Computed values

| Crystal | System | Method | Remark | Result |
|---|---|---|---|---|
| uncoated rutile-phase SnO2(110) | ordered monolayer of the phosphonic acid C2H7O3P (R-PO(OH)2 → RPO3H* + H*, R = ethyl, H* on a surface anion), 2-molecule cell, 3.11 molecules/nm² | rev-vdW-DF2 | not checked against measurements; sensitive to the slab's thickness; a proton has passed between the heads, so the equation gives their average form | reaction energy per molecule relative to the uncoated surface and gas-phase molecules (negative = favorable) -3.36 eV; grafting energy per unit area from the vapour onto the ungrafted surface (negative = favourable) -10.4 eV/nm² |
| bare tetragonal SrTiO3(001), TiO2-ended | ordered monolayer of the carboxylic acid C11H5F17O2 (R-COOH → RCOO* + H*, R = 1H,1H,2H,2H-perfluorodecyl, H* on a surface anion), 2-molecule cell, 2.2 molecules/nm² | rev-vdW-DF2 | not checked against measurements | reaction energy per molecule relative to the uncoated surface and gas-phase molecules (negative = favorable) -2.69 eV; grafting energy per unit area from the vapour onto the ungrafted surface (negative = favourable) -5.9 eV/nm² |
| pristine (111) facet of Ag | ordered monolayer of the carboxylic acid C7HF5O2 (R-COOH → RCOO* + ½ H2, R = pentafluorophenyl), 2-molecule cell, 3.47 molecules/nm² | rev-vdW-DF2 | not checked against measurements | reaction energy per molecule relative to the uncoated surface and gas-phase molecules (negative = favorable) -0.71 eV; grafting energy per unit area from the vapour onto the ungrafted surface (negative = favourable) -2.5 eV/nm²; substrate workfunction (WF) before SAM deposition 4.78 eV |
| unmodified NiAl (110) surface | ordered monolayer of the carboxylic acid C9H18O2 (R-COOH → RCOO* + ½ H2, R = octyl), 2-molecule cell, 3.46 molecules/nm² | rev-vdW-DF2 | not checked against measurements | reaction energy per molecule relative to the uncoated surface and gas-phase molecules (negative = favorable) -2.08 eV; grafting energy per unit area from the vapour onto the ungrafted surface (negative = favourable) -7.2 eV/nm²; substrate workfunction (WF) before SAM deposition 4.89 eV |
| pristine (111) facet of Ni | ordered monolayer of the phosphonic acid C8H19O3P (R-PO(OH)2 → RPO3* + H2, R = octyl), 1-molecule cell, 3.21 molecules/nm² | r2SCAN+rVV10 on rev-vdW-DF2 geometries | not checked against measurements | reaction energy per molecule relative to the uncoated surface and gas-phase molecules (negative = favorable) -1.91 eV; substrate workfunction (WF) before SAM deposition 5.01 eV |
| hydroxyl-covered m-HfO2(001) bearing 7.6 bridging OH/nm² | ordered monolayer of the silanetriol C10H7F17O3Si (O-H* + R-Si(OH)3 → O-Si(OH)2R* + H2O, R = 1H,1H,2H,2H-perfluorodecyl), 1-molecule cell, 3.79 molecules/nm² | r2SCAN+rVV10 on rev-vdW-DF2 geometries | not checked against measurements; the silanes aren't cross-linked | reaction energy per molecule relative to the uncoated surface and gas-phase molecules (negative = favorable) -2.10 eV |
| pristine (111) facet of Al | ordered monolayer of the phosphonic acid C6H2F5O3P (R-PO(OH)2 → RPO3H* + ½ H2, R = pentafluorophenyl), 2-molecule cell, 3.63 molecules/nm² | r2SCAN+rVV10 on rev-vdW-DF2 geometries | not checked against measurements; a thicker slab binds a little more weakly | reaction energy per molecule relative to the uncoated surface and gas-phase molecules (negative = favorable) -2.87 eV |
| pristine (111) facet of Ir | ordered monolayer of the phosphonic acid C11H23O3P (R-PO(OH)2 → RPO3H* + ½ H2, R = undec-10-enyl), 1-molecule cell, 5.24 molecules/nm² | rev-vdW-DF2 | not checked against measurements; a thicker slab probably binds a little more strongly | reaction energy per molecule relative to the uncoated surface and gas-phase molecules (negative = favorable) -2.02 eV; grafting energy per unit area from the vapour onto the ungrafted surface (negative = favourable) -10.6 eV/nm² |